DFT results

Compound; Space group; Case; Method; Remark; Result
sapphire (alumina); -; Ta_i defect, net spin 2 μB at charge -1 and 1 μB at charge -2, in a metastable form at charge -2; DFT-HSE06; "one charge is never the lowest (negative U); the spin is unsure; such values missed their lab check"; free-to-bound emission linewidth at 0 K (hole capture in charge state -2) 0.65 eV
subsurface O migration toward the (111) surface of Pd; -; the most weakly bound atom of an adsorbed layer of 10.1 O atoms/nm² (6 per cell), with the others left on the surface, from its most stable site up to 2.15 Å deep to that on the surface; rev-vdW-DF2; "not checked against measurements; a host atom moved far off its site; metastable, as a structure with a displaced host atom lies lower; the highest saddle may be that of a move along the surface; rough, as the saddle is mainly a motion of other atoms; the saddle leads to a state with another adatom moved"; "change in the energy barrier on including zero-point energy -0.05 eV; prefactor of the rate constant at 300 °C 1.2e+13 s⁻¹"
a-In–Ga–Zn–O with cation ratio In:Ga:Zn = 4:1:1; -; O atom (neighbours Ga at 1.80 Å (which has 4 O), In at 2.08 Å (5 O), In at 2.11 Å (6 O)), defect-free, quenched sample 5, 1 eV broadening, energy scale calibrated to ZnO's measured peak; LAK with a full core hole on r2SCAN geometries; "such values missed their lab check; a learned potential made the glass"; "onset energy of the oxygen K-edge NEXAFS spectrum at the 0.25 Mb level 532.08 eV; centroid energy of the O K-edge absorption spectrum between 528 and 548 eV 538.36 eV; photon energy of the 1st of 3 absorption maxima at the oxygen K edge 534.0 eV; O K-edge XAS peak position (peak 2 of 3) 539.2 eV; energy of the 3rd of 3 absorption maxima at the oxygen K edge 541.6 eV"
the reaction CH3OH* → CH2OH* + H* on Ir(111) precovered with 2.9 CH2CHCH2 per nm²; -; 1.03 nm² cell; harmonic transition-state theory on r2SCAN+rVV10//rev-vdW-DF2; the same calculation in rev-vdW-DF2 missed its lab check on clean surfaces' barriers; "base-10 logarithm of the forward reaction rate constant in s⁻¹ at 200 °C 5.0; base-10 logarithm of the forward reaction rate constant in s⁻¹ at 300 °C 6.2; base-10 logarithm of the forward reaction rate constant in s⁻¹ at 400 °C 7.0; log10 of the reverse rate coefficient in s⁻¹ per surface site at 300 °C, for unit coverages of the reacting species 4.5; log10 of the unblocked reaction probability per gas-surface encounter at 300 °C (no blocking by the layer) -4.4"
TiN(111) with a complete NH monolayer at the would-be N positions; -; "C atom (in C8H24N4Ta; bonded to 3 H and N; one of 8 alike) of the adsorbed product of the step N-H* + Ta(NMe2)5 → N-Ta(NMe2)4* + HNMe2, coverage 1.08 per nm²"; r2SCAN ΔSCF on r2SCAN+rVV10 geometries; "not checked against measurements; an idealized termination; the product may have lower forms"; initial-state part of the C 1s shift (relative to C bonded to 3 H and N in gaseous Ta(NMe2)5, after adding the adsorbate-free surface's work function) -0.61 eV
Mo(110)/m-HfO2(010)/Mo(110) (+5.6 O/nm²); -; "Mo atom (bonded to 1 O at 2.03 Å, 8 Mo at 2.51 to 3.23 Å and 1 Y at 3.56 Å; bonded to the added Y; in the electrode's outer plane) at Y on Hf's site (3.0 Å into the monoclinic HfO2(010) from the electrode's outer plane) in a stack"; PBEsol ΔSCF on r2SCAN geometries; "atoms' shifts narrowly missed their lab check; one small model of the interface; atoms move off their sites"; "Mo 3d core-level shift relative to the same atom in the defect-free structure -0.13 eV; Mo 3d core-level shift in the initial-state approximation, with respect to the same atom in the absence of the defect -0.20 eV; core-hole screening contribution to the Mo 3d shift with respect to the same atom in the absence of the defect 0.07 eV"
sublimation In2(dmae)2(Me)4(s) → In2(dmae)2(Me)4(g); -; molecular crystal, space group Pna21; rev-vdW-DF2; this method missed its lab check on differences between like compounds; change in zero-point vibrational energy (ZPVE) upon sublimation -3.9 kJ/mol
arsenic-doped CdTe (F-43m) with a dopant concentration of 9.0×10²⁰ atoms/cm³ (6.25% of the tellurium replaced); -; periodic array of neutral dopants, at the undoped r2SCAN+rVV10 lattice, no spin-orbit coupling; HSE06 on r2SCAN geometries; this method missed its lab check; calculated doping-induced band gap change between the host-like band edges -0.123 eV
clean Cu(110) single-crystal surface; -; ordered monolayer of the carboxylic acid C5H10O2 (R-COOH → RCOO* + ½ H2, R = butyl), 4.46 molecules per nm², 2 per cell; rev-vdW-DF2; this kind of calculation missed its lab check; molecular layer thickness, taken as the vertical distance from the uncoated surface's top atom to the layer's top atom, H not counted 6.7 angstrom
rocksalt magnesium oxide; -; V_Mg-Li_Mg pair, in the lowest form on its migration path; DFT-PBEsol; "the pair may not be bound; a rival form or path lies close; not checked against measurements"; "P_min (q = -3, EF at VBM), lowest principal value of the elastic dipole tensor Pij (P > 0 for expansion) 4.5 eV; intermediate principal value of the elastic dipole tensor (positive = expansive) for charge state -3, Fermi level at the VBM 7.1 eV; elastic dipole tensor, max. principal value (q = -3, EF at VBM, > 0 for expansion) 7.1 eV"
amorphous In-Ga-Zn oxide (In:Ga:Zn = 5:1:3); -; "O atom (bonded to 3 In; 2.70 Å from the defect) at an O vacancy holding two H (charge 0; as two H on metals; the missing O was bonded to 2 In and 2 Zn; nearest metals In at 2.1 Å, Zn at 2.3 Å, In at 2.4 Å, Zn at 2.6 Å and Zn at 3.7 Å)"; HSE06 on r2SCAN geometries; "such values missed their lab check; a learned potential made the glass"; oxygen-17 quadrupolar coupling C_Q 5.15 MHz
amorphous Ga-Zn oxide (Ga:Zn = 1:5); -; "H atom (neighbours Ga at 1.65 Å (which has 3 O), Zn at 1.79 Å (3 O); nearest O at 2.83 and 2.83 Å) at an O vacancy holding one H (charge +1; as H on metal; the missing O was bonded to 1 Ga and 2 Zn; nearest metals Ga at 1.8 Å, Zn at 1.9 Å, Zn at 2.4 Å, Zn at 3.3 Å and Zn at 3.6 Å)"; DFT-r2SCAN; "such values missed their lab check, which had only other elements; a learned potential made the glass"; "nuclear quadrupole coupling constant C_Q of ²H 0.079 MHz; electric field gradient asymmetry parameter 0.14"
diamond-cubic Ge; Fd-3m; S on Ge's site next to a vacancy of Ge, net spin 1 μB at charge -1 and 0 μB at charge -2; DFT-HSE06; "less sure for a partly filled level; depends on the cell's size"; "transition level ε(−/2−) measured from the VBM 0.45 eV; transition level ε(−/2−) measured down from the CBM 0.34 eV"
wurtzite gallium nitride; P6_3mc; S_N-F_N pair, net spin 0 μB at charge +3 and 1 μB at charge +2, in a metastable form at charge +3; DFT-r2SCAN; "one charge is never the lowest (negative U); the pair isn't bound at some charges; this method missed its lab check"; "transition level ε(3+/2+) measured from the VBM 1.49 eV; transition level ε(3+/2+) measured down from the CBM 0.88 eV"
sixth intermediate in the aqueous oxidation of the Ge-Si bond of Ge(OH)3-SiH3 (a cluster model of SiGe) by peracetic acid with HF; -; "3 further explicit waters, etchant at 1 mol/L, its parts already together, multistep oxidation; at this point: with the bond broken and nothing in its place"; B3LYP-D4/C-PCM; -; interatomic distance r(Ge-Si) for the bond to the departing group 6.320 angstrom
monoclinic hafnium oxide; -; Zr_Hf-Lu_Hf pair, charge +1, spin 1, about C1 symmetry, nucleus: Hf with 7 O at 2.04 to 2.20 Å, 2.11 Å from the atom with the most spin; r2SCAN on HSE06 geometries; the isotropic part lacks core polarization; "A_iso(¹⁷⁷Hf) -9.56 MHz; ¹⁷⁷Hf anisotropic hyperfine parameter b (A∥ = a + 2b) -0.32 MHz"
interstitial Ag near the interface of amorphous Al2O3 on amorphous InGaZn4O7; -; 0.1 Å into the amorphous InGaZn4O7 from interface 1, bonded to 4 O at charge +3, bonded to 4 O + 1 Zn at charge +1; DFT-r2SCAN; "one site in one model; includes a wider rearrangement of the stack; the defect moves or rebonds away from this site; not converged with the cell's size; its depth differs with its charge"; Hubbard U of the defect level, U_eff, with q = +2 as the middle charge state 0.38 eV
MoF5* → MoF4* + F* on I-precovered, Si-terminated tetragonal MoSi2(112) (5.6 I/nm²); -; 1.24 nm² cell; r2SCAN+rVV10//rev-vdW-DF2; "the same calculation in rev-vdW-DF2 missed its lab check on clean surfaces' barriers; the surface itself rearranges; the layer rearranges into a higher form than its reference, and a lower one may exist; the search may have missed a lower arrangement of the layer; further bonds break past the saddle"; "activation barrier relative to the adsorbed reactant 0.51 eV; apparent activation energy relative to the gas-phase reactant -0.90 eV"
a-In–Ga–Zn–O with cation ratio In:Ga:Zn = 2:3:1; -; "In atom (with a share of the trapped electrons; neighbours O at 2.09, 2.24, 2.32, 2.36 and 2.43 Å; nearest metal Ga at 2.66 Å; 1.85 Å from the defect) at an O vacancy (charge 0; the missing O was bonded to 2 In and 2 Ga; nearest metals Ga at 1.6 Å, In at 1.8 Å, In at 2.5 Å, Ga at 2.8 Å and Zn at 2.9 Å)"; HSE06 on r2SCAN geometries; "such values missed their lab check, which had only other elements; a learned potential made the glass"; "quadrupole coupling constant C_Q of ¹¹⁵In -335 MHz; electric field gradient asymmetry parameter 0.50"
vitreous ZnSnO3; -; reaction Zn-O + H2 → Zn-H + H-O of one molecule with one Zn-O bond, at one 1.99 Å bond picked as typical, with the attacked Zn bonded to 4 O, and the leaving O to 4 Zn at angles of 90°, 109° and 113° to the bond; PBE0-D3(BJ) on r2SCAN+rVV10 geometries; "a learned potential made the glass; reducing the cations instead may be far more favourable; a higher saddle may lie on the way"; calculated electronic gap of the cell at k = 0 in the transition state (TS) 2.69 eV
gaseous Sc(iPr)Cl2⁻; -; doublet, rearranged, anion of: dichloro(isopropyl)scandium; ωB97X-D3(BJ); -; "smallest Sc–C separation 2.260 angstrom; smallest Sc–Cl separation 2.413 angstrom"
alpha-quartz SiO2; P3221; Hf on Si's site next to Hf on Si's site, charge +1, spin 1/2, about C1 symmetry, nucleus: Si with 4 O at 1.59 to 1.63 Å, 3.53 Å from the atom with the most spin; DD-PBE0 on HSE06 geometries; -; local spin population from Voronoi analysis 0.000 electrons
Rh(EtCp)(CO)2 adsorbed on Rh(111) precovered with 7.6 O per nm²; -; 1.57 nm² cell; rev-vdW-DF2; "the layer rearranges into a higher form than its reference, and a lower one may exist; the layer has a lower arrangement that the search missed; the search may have missed a lower arrangement of the layer"; "sum of net atomic Bader charges over the adsorbate 0.26 e; ΔΦ_ads -1.23 eV; ω_max of the adsorbate (harmonic) 3162 cm^-1"
additional Cl atom in a-Ir45Ta55; -; in one cell, at the most stable site, with nearby atoms Ta 2.41, Ta 2.42, Ta 2.49, Ta 2.52, Ta 2.52, Ta 2.69 Å away, without zero-point energy; DFT-r2SCAN; "not checked against measurements; the glass itself settled at a site, which makes this unsure; a most stable site has a host atom moved to another place, and a lower one may have been missed; a learned potential made the glass"; absorption energy per atom at the most stable site relative to Cl2 gas 0.44 eV
transition state of the gas-phase abstraction Al(CH3CH(CH3)O)(CH3)2 + O → Al(CH3C(CH3)O)(CH3)2 + OH; -; triplet path; ωB97X-D3(BJ); -; "C-H distance (breaking bond) 1.21 angstrom; MBO of the breaking C–H bond 0.67; bond-forming O···H distance 1.45 angstrom; forming-bond O-H Mayer BO 0.25"
amorphous Y2Si2O7; -; reaction Si-O + HF → Si-F + H-O of one molecule with one Si-O bond, at one 1.64 Å bond picked for a low transition state, with the attacked Si bonded to 4 O, and the leaving O to 1 Si and 2 Y at angles of 106° and 147° to the bond, in the product; r2SCAN+rVV10; "a learned potential made the glass; other bonds change too; the molecule splits at another bond first"; "Si–O distance (attacked atom to leaving atom) 2.81 angstrom; d(Si–F) between the attacked atom and the F from the molecule 1.64 angstrom; F(molecule)–H(transferred) distance 3.37 angstrom; O···H distance (leaving atom to transferred atom) 0.98 angstrom"
substitutionally In-doped MgZnO2 (Pmc21, 12.5% of Mg sites, 2.6×10²¹ cm⁻³); -; ordered alloy, periodic array of neutral dopants, at the undoped r2SCAN lattice, no spin-orbit coupling; HSE06 on r2SCAN geometries; not checked against measurements; "VBM shift upon doping, with host-core alignment -0.084 eV; valence-band-edge spectral weight after doping 97 %; In contribution to the valence band maximum 0.6 %; host-core-aligned shift of the conduction band minimum (CBM) with doping -0.761 eV; conduction-band-edge spectral weight after doping 92 %; indium character of the conduction band edge 16 %"
tetragonal titanium trialuminide; I4/mmm; free-standing [001] nanowire (d = 0.75 nm), D022 structure, 24 atoms per repeat, as Al18Ti6; DFT-r2SCAN; "partly reconstructed from the ideal cut; magnetic here, unlike the bulk, perhaps spuriously"; "mean change in bond length after relaxation, relative to the as-cut structure 6.7 %; maximum transverse internuclear separation d_max in the wire 7.2 angstrom"
Cl adsorbed on clean GaAs(110), coverage 8.9 nm⁻²; -; removal of one surface atom as GaCl3(g), 1.35 nm² cell; RPBE//r2SCAN+rVV10; "not checked against measurements; a rebuilt layer, which a real surface needn't reach; an upper bound"; lowest-energy removal cost among the sites examined, any ligands taken off the surface -0.06 eV
clean wz-ZnO(10-10) surface; -; ordered monolayer of the alcohol C12H26O (R-OH → RO* + H*, R = dodecyl, H* on a surface anion); optB88-vdW on rev-vdW-DF2 geometries; "not checked against measurements; a small difference, which magnifies errors; at one density or more, protons moved, so the layer isn't quite the equation's product"; "ΔE_rxn per additional molecule for a coverage change from 2.98 to 3.98 nm⁻² (exothermic if negative) -2.9 eV; ΔE_rxn per additional molecule for a coverage change from 3.98 to 4.47 nm⁻² (exothermic if negative) -2.5 eV"
clean RuAl(110) surface; -; C atom (bonded to H, 2 C and Pt, and to Al of the surface) of intact adsorbed Pt(MeCp)Me3, coverage 1.00 per nm²; PBEsol ΔSCF on r2SCAN+rVV10 geometries; "not checked against measurements; partly dissociated, with a bond stretched by over 18%; at best metastable, as a reacted form is lower"; core-level C 1s binding-energy shift (relative to C bonded to H, 2 C and Pt in gaseous Pt(MeCp)Me3, 1.42, 1.43 and 2.33 Å from its heavy neighbours, after adding the adsorbate-free surface's work function) -1.48 eV
clean rutile SnO2(110) surface; -; "surface Sn atom (bonded to 5 O, and to O of the adsorbate; 1.5 Å below the adsorbate-free surface's top heavy atom; one of 2 alike) beside reacted acetic acid (split into C2H3O2 (on Sn) and H (on O)), coverage 0.78 per nm²"; PBEsol ΔSCF on r2SCAN+rVV10 geometries; "its lab check passed, but had no case like this; other products may be lower"; EB(Sn 3d5/2) − EB(substrate Sn 3d5/2) 0.31 eV